Simulation summary

orthorhombic Ir7 Pt1 (Fmm2) by WC -> density of states within about 0.2 eV of the Fermi level 1.238 states/eV per atom
Ti2GaN MAX phase, ε_[0001] = +1.5%, uniaxial by TASK -> density of states within about 0.2 eV of the Fermi level 0.373 states/eV per atom